First-principles data

compound & space group & functional & volume [Å³ per atom] \\
\hline
InAl$_2$SbAs$_2$ & P3m1, No. 156 & TM & 26.5 \\
In$_3$Ga$_3$NPSb$_4$ & Pmm2, No. 25 & SOGGA & 25.8 \\
Sc$_2$HfPt$_3$ & Immm, No. 71 & r2SCAN+SOC & 18.6 \\
PtSeTe & P3m1, No. 156 & r2SCAN+rVV10 & 22.6 \\